At the DFT (PBEsol) level, Ag<sub>2</sub>InBSe<sub>4</sub> [No. 82] shows a volume of 22.8 Å³/atom.
At the HSE12s level, ordered Ge<sub>0.5</sub>Si<sub>2.5</sub>C [No. 160] shows a volume of 14.9 Å³/atom.
At the DFT-LDA level, Fe<sub>2</sub>GaV [No. 225] ((001)-plane biaxial strain: -2.25%) shows a volume of 10.7 Å³/atom.
At the HSE06 hybrid DFT level, Mg<sub>2</sub>Au<sub>2</sub>Al [No. 12] shows a volume of 18.9 Å³/atom.
At the DFT (PBEsol) level, Zn2SnSeS3 [Cm] shows a volume of 22.6 Å³/atom.
According to HSEsol, Ti<sub>2</sub>MoAl [No. 131] has a volume of 15.5 Å³/atom.
At the r2SCAN+D3(BJ) level, RbCs<sub>2</sub>Bi [No. 225] shows a volume of 49.1 Å³/atom.
According to r2SCAN meta-GGA, CaLaS<sub>2</sub> [No. 123] has a volume of 24.5 Å³/atom.
At the PET-MAD-S 1.6 (machine-learned potential) level, RbKPdBr<sub>2</sub>Cl<sub>2</sub> [No. 10] shows a volume of 32.8 Å³/atom.
At the SCAN+rVV10 level, ZnHg<sub>2</sub>SeTe<sub>2</sub> [No. 156] shows a volume of 30.1 Å³/atom.
According to DFT-LDA, CuPb<sub>2</sub>As<sub>3</sub> [No. 9] has a volume of 26.8 Å³/atom.
At the HSE06 hybrid DFT level, La<sub>3</sub>AlO [No. 221] shows a volume of 25.4 Å³/atom.
According to HSE06 hybrid DFT, Pd6AgAu3In2 [Cm] has a volume of 16.5 Å³/atom.
At the HSE12s level, ordered LaSb<sub>0.2</sub>P<sub>0.8</sub> [No. 71] shows a volume of 29.1 Å³/atom.
At the HISS level, MgSc<sub>2</sub>In<sub>3</sub> [No. 10] shows a volume of 22.2 Å³/atom.
According to HSE06 hybrid DFT, CaRhSn<sub>5</sub> [No. 123] has a volume of 24.2 Å³/atom.